Within r2SCAN+rVV10, alpha-CaF2 ((001) biaxial strain, ε∥ = -3%, ε⊥ = 0) is found to have a harmonic average of the effective mass of holes over crystal directions of 1.824 m_0.